Simulation summary

Al–Os pair (neutral atoms, isolated), lowest of the calculated electronic states by scalar-relativistic r2SCAN -> energy of the HOMO with the atoms 0.6 Å apart -4.92 eV, energy of the HOMO with the atoms 0.7 Å apart -4.63 eV, energy of the HOMO with the atoms 0.8 Å apart -4.32 eV, energy of the HOMO with the atoms 0.9 Å apart -4.19 eV, energy of the HOMO with the atoms 1 Å apart -4.19 eV, energy of the HOMO with the atoms 1.1 Å apart -4.27 eV
Sr–W pair (neutral atoms, isolated), lowest of the calculated electronic states by scalar-relativistic r2SCAN -> energy of the HOMO with the atoms 0.35 Å apart -2.97 eV, energy of the HOMO with the atoms 0.4 Å apart -5.01 eV, energy of the HOMO with the atoms 0.45 Å apart -5.91 eV, energy of the HOMO with the atoms 0.5 Å apart -6.17 eV, energy of the HOMO with the atoms 0.6 Å apart -6.05 eV, energy of the HOMO with the atoms 0.7 Å apart -5.81 eV
Ni–Sb pair (neutral atoms, isolated), lowest of the calculated electronic states by scalar-relativistic r2SCAN -> energy of the HOMO with the atoms 0.7 Å apart -6.13 eV, energy of the HOMO with the atoms 0.8 Å apart -6.63 eV, energy of the HOMO with the atoms 0.9 Å apart -6.52 eV, energy of the HOMO with the atoms 1 Å apart -5.29 eV, energy of the HOMO with the atoms 1.1 Å apart -4.71 eV, energy of the HOMO with the atoms 1.2 Å apart -4.87 eV
C–Ne pair (neutral atoms, isolated), lowest of the calculated electronic states by scalar-relativistic r2SCAN -> energy of the HOMO with the atoms 0.7 Å apart -2.61 eV, energy of the HOMO with the atoms 0.8 Å apart -2.92 eV, energy of the HOMO with the atoms 0.9 Å apart -3.51 eV, energy of the HOMO with the atoms 1 Å apart -4.09 eV, energy of the HOMO with the atoms 1.1 Å apart -4.56 eV, energy of the HOMO with the atoms 1.2 Å apart -4.92 eV